First-principles data

Q: What does PET-MAD-S 1.6 (machine-learned potential) give for rhombohedral K4Hf3TiS8 in R-3m, rhombohedral?
A: The atomic volume is 21.6 Å³ per atom.

Q: What does r²SCAN give for H substituting for O in NiAl2O4 in I41/amd (1 in 16) (remark: doubtful: the run may have ended in a false, metastable or unconverged electronic or spin state)?
A: The substitution energy is 3.58 eV.

Task: estimate the optB88-vdW result for the point defect Ge(Al) in orthorhombic Ti3Cu4Al in Pmm2, orthorhombic (1 in every 4 substituted) (remark: doubtful: it includes the strain energy of another functional's geometry).
Answer: substitution energy 0.25 eV

Q: What does r²SCAN give for the cubic MgTiZn2 (110) surface in Fm-3m, cubic (4.5 Å thick film)?
A: The surface energy σ is 1.17 J/m2.